DFT results

Calculations on a single W adatom on the Cu(111) surface whose outermost layer is one-quarter Bi with GGA-PBEsol (remark: not checked against measurements; the adatom is metastable, as it's lower once it enters or rearranges the surface; functionals disagree on its spin; the added element's arrangement is assumed) yield an adatom migration barrier for hopping in the most favorable direction of 0.743 eV and an Ea for exchange with a surface atom of 0.823 eV. Calculations on an isolated Ru adatom on monolayer WS₂ under 1.5% biaxial tensile strain with GGA-PBEsol (remark: the same calculation in r2SCAN+rVV10 missed its lab check on barriers) yield an adatom migration barrier for hopping in the most favorable direction of 1.289 eV.